First-principles data

LaYRu6Si4 [P6/mmm] by PET-MAD-S 1.6 (machine-learned potential) (remark: doubtful: the cell and its end members may not have kept one structure) => energy relative to the composition-weighted average of YRu3Si2 and LaRu3Si2 in their P6/mmm forms 8.002 meV per atom